Q: What does r2SCAN give for hydrogen interstitial (H_i) in a-In-Ga-Zn-O with In:Ga:Zn = 3:1:1 (charge -1, H coordinated by In at 1.79 Å and Ga at 1.84 Å, nearest-neighbour O of H at 2.37 Å) (remark: a learned potential made the glass; this method's wavenumbers just missed their lab check)?
A: The ω_max of H (harmonic) is 1593 1/cm and the QTAIM charge of H is -0.41 e.

Q: What does r2SCAN give for a Ga atom (bonded to 4 O at 1.85 to 1.94 Å) in amorphous indium gallium zinc oxide with an atomic ratio of In:Ga:Zn = 1:1:2 (undefected host, quenched structure no. 1) (remark: such values missed their lab check; a learned potential made the glass)?
A: The gallium-71 quadrupolar coupling C_Q is 15.1 MHz and the η (EFG) is 0.34.

Q: What does r2SCAN give for a dangling bond on an As atom back-bonded to one As, one Ga and one In, near the interface between Al2O3 and In0.5Ga0.5As(001) terminated by As (1.4 Å into the In0.5Ga0.5As from interface 2, the lower As-terminated (001) face of In0.5Ga0.5As against Al2O3, total charge 0, reaction: As• + NH3 → As-NH2 + H) (remark: one path at one site in one model; the bonds that change differ from those named; the released atom ends up bonded, not free; not checked against measurements)?
A: The activation energy of the forward reaction is 0.91 eV.

Task: estimate the CCSD(T) with measured sublimation enthalpies result for the reaction Ru(cymene)(chd)(g) + CH3OH(g) + 33/2 O2(g) → Ru(s) + 17 CO2(g) + 13 H2(g) (chd: 1,3-cyclohexadiene, cymene: p-cymene).
Answer: enthalpy change of the reaction at 298 K -68.76 eV

Task: estimate the ωB97X-D3(BJ) result for the reactant complex of the gas-phase reaction Hf(CH3O)3Cp + HOSiH2OSiH2OH → Hf(OSiH2OSiH2OH)(CH3O)3 + CpH (singlet; path: direct proton transfer from the second OH; second reactant: a molecular model of a pair of neighbouring silanols; surface modeled: silica).
Answer: Hf–O distance (bond formed in the reaction) 2.36 angstrom, Mayer bond order of the new Hf–O bond made by the reaction 0.35, H–C distance (bond formed in the reaction) 3.37 angstrom, Mayer bond order of the new H–C bond made by the reaction 0.00, H–O distance (bond formed in the reaction) 3.08 angstrom and Mayer bond order of the new H–O bond made by the reaction 0.00

Q: What does B2GP-PLYP-D3(BJ)//ωB97X-D3(BJ) give for the gas-phase dissociative electron attachment e⁻ + HfCp2(NH2) → HfCp(NH2)⁻ + Cp (remark: not checked against measurements; spin-contaminated)?
A: The minimum energy thermochemically required for the reaction at 0 K is 4.58 eV.

Task: estimate the RPBE//rev-vdW-DF2 result for the loss of one F atom from adsorbed CF2O to the Rh(111) surface, leaving CFO* and F* (remark: no saddle was found on the path; the reactant is unbound in this method, so this means little).
Answer: peak energy of the proposed reaction pathway with respect to the adsorbed reactant 0.07 eV

Q: What does LAK on r²SCAN geometries give for an O atom (bonded to 2 In and 1 Ga; 2.82 Å from the defect) at interstitial H (charge -1; as H on metal; nearest metals In at 1.9 Å, In at 2.1 Å, In at 2.9 Å, In at 3.0 Å and Zn at 3.4 Å) in amorphous In-Ga-Zn oxide (In:Ga:Zn = 4:1:1) (remark: such values missed their lab check; a learned potential made the glass; usually not the lowest form at this charge)?
A: The electric quadrupole coupling constant C_Q of the O-17 nucleus is 4.58 MHz.

Task: estimate the PBEsol result for h-BN-like Al0.75Sc0.25N with 16.7% Ga substitution on the cation sublattice, layers constrained to be planar (in-plane lattice fixed to that of wurtzite (0001) at -1% biaxial strain, one Al28Sc12Ga8N48 special quasirandom structure) (remark: not checked against measurements).
Answer: energy difference from the wurtzite film, E − E_film(wurtzite) 364.2 meV per formula unit

Q: What does r2SCAN give for copper replacing ruthenium at a Σ9 (221)/[1-10] symmetrical tilt grain boundary in RuAl with the CsCl structure (3.75 solutes per nm² of boundary)?
A: The minimum Cu-Al distance is 2.59 angstrom, the minimum Cu-Ru distance is 2.82 angstrom, the QTAIM (Bader) atomic charge of the Cu solute is -0.52 e and the additional expansion perpendicular to the boundary plane vs. the clean boundary is 0.02 angstrom.

Task: estimate the r²SCAN+rVV10 result for dysprosium-doped zinc blende GaN, 8.33 at.% on the cation sublattice (0 GPa, Ga44Dy4N48 quasirandom supercell, single configuration).
Answer: mean atomic charge of Ga from Bader analysis 1.64 e, mean atomic charge of Dy from Bader analysis 1.89 e and mean atomic charge of N from Bader analysis -1.66 e

Q: What does r2SCAN give for Cl substituting for Co at the coincidence interface of Si-terminated CoSi2(111) with N-terminated WC-type TaN(0001) (substituting on the most open Co site, one solute atom per 0.86 nm², matched at 7:12 surface cells, rotated by 10.9°, TaN strained by -2.2% and -2.2%) (remark: not checked against measurements; an idealized interface, with no sites tried inside the TaN; a lower structure may exist; the clean interface may be only metastable)?
A: The segregation energy E_seg (zero: solute substituting in bulk CoSi2, negative: bound) is -1.36 eV.

Q: What does r2SCAN give for a Zn atom (bonded to 4 O; 3.84 Å from the defect) at interstitial H (charge -1; as a hydroxyl; nearest metals Zn at 2.4 Å, Zn at 2.5 Å, Ga at 2.5 Å, Ga at 2.8 Å and In at 3.2 Å) in amorphous indium gallium zinc oxide with an atomic ratio of In:Ga:Zn = 1:1:4 (remark: not checked against measurements; a learned potential made the glass; it may ionize in a larger cell; metals trap two of the electrons, and in HSE06 such forms are almost never as stable as charge +1; includes a lasting rearrangement of the glass; without the cell's charged background, about 0.2 eV higher per unit of positive charge; with the core hole its sign may differ)?
A: The Zn 1s binding energy shift in the initial-state approximation, relative to the Zn mean in the pristine film is 0.01 eV and the initial-state zinc 1s core-electron binding energy minus that of the same atom without the defect is 0.06 eV.

Q: What does optB88-vdW//rev-vdW-DF2 give for the reaction TaCp(CO)4* → Ta(cyclo[CCHCHCHCH])(CO)4* + H* on Al-terminated Al3Ta(110) (remark: the same calculation in rev-vdW-DF2 missed its lab check)?
A: The transition-state energy relative to the adsorbed reactant is 1.46 eV and the energy of the activated complex relative to the reactant in the gas phase is 0.57 eV.

Task: estimate the PBEsol result for rutile-structured TiO2 ((111) thin film, in-plane strain 25% of that for lattice matching to MoO2, film space group C2/c) (remark: not checked against measurements).
Answer: ω_min of the optical phonons at Γ (24-atom cell, nonanalytic term excluded) 34 1/cm and highest Γ-point optical phonon frequency (24-atom cell, without LO-TO splitting) 787 1/cm

Q: What does HSE06-D3(BJ)//r²SCAN+rVV10 give for the etch step (*O)3Zr(OH) + HF(g) → (*O)3ZrF + H2O(g) (HF replacing OH; Zr in place of the reacting Si atom) on OH-terminated SiO2(101) (α-cristobalite, single silanols, 4.9 OH nm⁻²) (supercell cross-section 1.63 nm²) (remark: not checked against measurements; a lower adsorbed state, with the proton already passed, may exist)?
A: The E_ads of the reactant (negative if bound) is -0.69 eV.

Task: estimate the rev-vdW-DF2 result for the conversion of adsorbed TiI4 and adsorbed AlI3 into adsorbed AlI4 and adsorbed TiI3 on Al-terminated Al3Ti(110) (remark: this method puts whole depositions too far uphill; a pose with a barely broken bond is lower).
Answer: reaction energy E_rxn, non-interacting separate adsorbates 0.98 eV

Q: What does r²SCAN+rVV10 on r²SCAN geometries give for an excess Al atom in non-crystalline Al3O3N (charge q = +3, average of all cells) (remark: not checked against measurements; a learned potential made the glass; a lower path may be missing)?
A: The energy barrier to migrate 10 Å from the most stable site is 3.04 eV.

Q: What does r2SCAN give for Ir_i in a-SiN:H ([H] = 20 at.%) (charge q = 0, average of all cells) (remark: the glass is a bond-switching model)?
A: The Q_Bader(Ir) at the initial minimum of the migration path is -0.74 e, the total magnetization at the starting point of the migration path is 1 μ_B, the Ir nearest-neighbor distance before migration is 1.59 angstrom and the elastic strain energy of the glass network at the start of migration is 5.64 eV.

Task: estimate the scalar-relativistic LDA result for the Ca + Ge system (two neutral atoms in free space) (lowest state found, classical two-body scattering using the repulsive portion of V(R), COM collision energy) (remark: not checked against measurements).
Answer: momentum transfer cross-section σ_mt at a collision energy of 100 eV 3.74 Å², momentum transfer cross-section σ_mt at a collision energy of 300 eV 2.20 Å², momentum transfer cross-section σ_mt at a collision energy of 1000 eV 1.09 Å² and momentum transfer cross-section σ_mt at a collision energy of 3000 eV 0.543 Å²

Task: estimate the CCSD(T)//ωB97X-D3(BJ) result for the gas-phase ion-pair formation e⁻ + SiH2=NH → SiH2⁺ + NH⁻ + e⁻ (parent molecule: silanimine) (remark: not checked against measurements).
Answer: minimum energy thermochemically required for the reaction at 0 K 13.43 eV

Q: What does B3LYP-D4/C-PCM give for the transition state of the first step in aqueous-phase Si-N cleavage of the SiCN model compound Si(NH2)3-N(CH3)SiH3 by H2O (3 further explicit waters, in pure water, associative path; at this point: Si-O forms)?
A: The interatomic distance r(Si-N) for the bond to the departing group is 1.737 angstrom, the absolute value of the imaginary frequency is 112 1/cm, the bond-forming Si–O distance is 2.622 angstrom and the angle θ between the incipient bond and the bond to the leaving group (LG) is 174 degrees.

Q: What does rev-vdW-DF2 give for the reaction Si2H6* → SiH3SiH2* + H* on Si-terminated tetragonal MoSi2(112) precovered with 19.4 Mo per nm² (1.24 nm² cell) (remark: this method missed its lab check on clean surfaces' barriers; the surface itself rearranges; the layer rearranges into a lower form than its reference; only an estimate, as no saddle converged)?
A: The energy of the activated complex relative to the reactant in the gas phase is -3.25 eV.

Q: What does r²SCAN ΔSCF on r²SCAN+rVV10 geometries give for an F atom (bonded to B, and to Zn of the surface) of intact adsorbed BF3 on pristine am-InGaZnO4 surface (adsorbed at a surface density of 0.86 × 10¹⁴ per cm²) (remark: not checked against measurements; one small patch, and a learned potential made the glass)?
A: The ΔBE(F 1s) vs. F bonded to B in BF3(g) is -3.07 eV, the F 1s XPS shift due to initial-state effects, relative to B-bound F in BF3 vapor is -0.57 eV and the final-state component ΔE_final of the F 1s shift from F bonded to B in BF3 gas is -2.50 eV.

Q: What does DD-RSH-CAM give for a Mn-on-Zr substitution in baddeleyite (ZrO2)?
A: The shortest Mn–O separation, defect charge -1 is 1.88 angstrom, the Mn displacement from the ideal lattice site, charge state -1 is 0.29 angstrom, the shortest Mn–O separation, defect charge -2 is 2.10 angstrom and the Mn displacement from the ideal lattice site, charge state -2 is 0.08 angstrom.

Q: What does rev-vdW-DF2 on r²SCAN+rVV10 geometries give for the reaction Si-C + H2O → Si-OH + H-C of one molecule with one Si-C bond in hydrogen-free silicon oxycarbide glass with 9 atomic percent carbon (simulated as Si42C10O64) (at one 1.98 Å bond picked for a low product, with the attacked Si bonded to 3 O and 1 C, and the leaving C to 4 Si at angles of 108°, 108° and 120° to the bond) (remark: the same calculation in r2SCAN+rVV10 missed its lab check on reaction energies; the glass is a bond-switching model)?
A: The overall reaction energy from the free gas molecule and guest-free glass to the product (negative if downhill) is -1.70 eV.

Q: What does RPBE give for Ru cluster with 4 atoms on Ag(111) (minimum-energy configuration found, non-reacted with the surface) (remark: the same calculation in r2SCAN+rVV10 missed its lab check; its magnetic state differs between methods)?
A: The −E_form per atom of the adsorbed cluster, relative to isolated adatoms (positive = stable) is 1.77 eV, the ΔE for detaching one adatom to infinite separation on the surface is 2.74 eV, the energy per atom relative to the bulk metal is 2.25 eV, the E_bind per atom, free-atom reference (positive = stable) is 3.73 eV and the fragmentation energy into adsorbed clusters of 2 and 2 atoms is 2.97 eV.

Task: estimate the rev-vdW-DF2 result for the reaction AlH3Cl* + IrCl2* → AlH2Cl* + IrHCl2* on Ir(111) (remark: this method missed its lab check; a bond is so stretched that an adsorbate may be little more than its pieces; the barrier may be far too high, as the path may not begin at the reactant's lowest pose; only an estimate, as no saddle converged).
Answer: activation barrier from reactants adsorbed at infinite separation 0.45 eV

Task: estimate the ωB97X-D3(BJ) result for the gas-phase insertion pathway from MoOF4 + SiH2 to MoO(SiH2F)F3.
Answer: Hirshfeld atomic charge q(Mo) in the product 0.92 e and Hirshfeld atomic charge q(Si) in the product 0.31 e

Q: What does r²SCAN+rVV10 give for one Ne atom in Al2O3 (amorphous) (most stable site in a single supercell, center 2.51 Å from the nearest unperturbed host atom, shortest guest–host distance d(Ne–O) = 2.60 Å, static) (remark: a learned potential made the glass)?
A: The maximum guest harmonic frequency in the frozen-host approximation is 210 1/cm, the 2nd highest harmonic frequency from the guest-only partial Hessian is 160 1/cm and the 3rd highest harmonic normal-mode frequency of the gas species with the glass network fixed is 130 1/cm.

Q: What does rev-vdW-DF2 give for CH3CH(CH3)O* decomposition to CH3C(CH3)O* + H* on the Si termination of C49-TiSi2(021) in the a < c < b cell setting (remark: not checked against measurements; the surface itself rearranges)?
A: The reaction energy E_rxn, non-interacting separate adsorbates is 0.51 eV.

Q: What does PBEsol on rescaled r²SCAN geometries give for the F-O pair (F off-centre on a vacant Mo site and interstitial O) in Mo in Im-3m (108-site supercell, 2.43 Å apart, sharing no host neighbours, F beside 5 Mo, O beside 5 Mo) (remark: not checked against measurements; may include binding to the vacancy beside F; the interaction reaches far, so further shells and periodic images may matter)?
A: The binding energy E_b (positive values indicate an attractive interaction) is 2.657 eV.